Simulation summary

When RbPuIrO₆ (space group C2/m, No. 12) is calculated with r²SCAN+U, the μ0M is 0.060 T and the spin polarization at EF is 20 %.
We ran r²SCAN on Ta5B2P (space group I4/mcm) and found that its ωp is 3.48 eV, its root-mean-square Fermi velocity is 5.99 ×10⁵ m/s, its interconnect figure of merit ρλ is 25.8 ×10⁻¹⁶ Ω m², its minimum plasma frequency is 3.44 eV, its plasma frequency along the direction where it is highest is 3.58 eV and its ρλ along the most favorable axis is 23.6 ×10⁻¹⁶ Ω m².
When YCu₃O₂(SeO₃)₂Cl (space group Pmmn, No. 59) is calculated with r²SCAN+U, the average net Bader charge per Y atom is 2.35 e, the average net Bader charge per Cu atom is 1.22 e, the average net Bader charge per Se atom is 2.09 e, the average net Bader charge per Cl atom is -0.77 e and the average net Bader charge per O atom is -1.18 e.
When Ca₂GeSi (space group Amm2, No. 38) is calculated with r²SCAN, the ωp is 2.75 eV, the root-mean-square Fermi velocity is 4.53 ×10⁵ m/s, the interconnect figure of merit ρλ is 31.6 ×10⁻¹⁶ Ω m², the minimum plasma frequency is 1.99 eV, the plasma frequency along the direction where it is highest is 3.29 eV and the ρλ along the most favorable axis is 22.4 ×10⁻¹⁶ Ω m².